GGA-PBEsol run on ZrTiGe2Si2 (C2), Al substituting for Si (10-fold site), 12.5% Al finished: cell length a = 5.032 angstrom, b = 8.589 angstrom, c-axis lattice parameter = 5.094 angstrom, doped-site bond distance d_avg, averaged over the 10 nearest neighbours = 2.809 angstrom, lattice volume change on a per-atom basis = 0.898 %